First-principles data

- Sc4PdNi3 (space group R-3m), (10-10) surface, 3.9 Å film: HSEsol calculated band gap 0.00 eV
- Hf$_2$Si (dihafnium silicide) (space group I4/mcm, no. 140), Sc substitutional on Hf, substitution level 1/16: HSE substitution energy 0.41 eV
- Mo$_3$S$_7$SnTe (space group P3m1, no. 156), Sb substitutional on Mo (site 1 of 3), dopant: Sb, 8.33%: r²SCAN density of states N(E) averaged over approximately E$_F$ ± 0.4 eV 0.128 states/eV per atom
- Ta3W4 (space group I4/mmm): GGA-PBEsol (remark: without LO-TO splitting) highest-frequency Γ mode without LO–TO splitting 208 cm-1
- HfLu$_4$N$_4$ (space group I4/m, no. 87): OFR2 density of states N(E) averaged over approximately E$_F$ ± 0.4 eV 0.343 states/eV per atom
- As$_4$MgRu$_6$ (space group P-6m2, no. 187), neutral Mg-on-Ru antisite defect (4-fold site), supercell size: 33 atoms: GGA-PBEsol density of states N(E) averaged over approximately E$_F$ ± 0.4 eV 0.594 states/eV per atom
- SSnTe (space group P2$_1$/m, no. 11): r²SCAN density of states N(E) averaged over approximately E$_F$ ± 0.4 eV 0.252 states/eV per atom
- Al$_2$CaSi$_2$ (space group P6$_3$/mmc, no. 194): r2SCAN+rVV10 density of states N(E) averaged over approximately E$_F$ ± 0.4 eV 0.155 states/eV per atom
- CrCs$_2$I$_6$In (space group Fm-3m, no. 225), (110) slab, thickness t = 16.6 Å: r²SCAN (remark: not the ground state) E$_{vac}$ − E$_{VBM}$ 5.67 eV
- ZrMo2O8 (space group P-3m1), As substituting for Mo, 16.7% As: PBEsol+SOC M$_{tot}$ per cell 1 μ_B, maximum spin magnetic moment on a single atom 0.454 μ_B, maximum absolute local orbital moment 0.058 μ_B
- AlAs$_2$Ga$_4$N$_3$ (space group P1, no. 1): GGA-PBEsol B$_0$ 121 GPa
- As$_2$CuYb (space group P4/nmm, no. 129), (100) slab, thickness t = 3.9 Å: r2SCAN+SOC density of states N(E) averaged over approximately E$_F$ ± 0.2 eV 2.758 states/eV per atom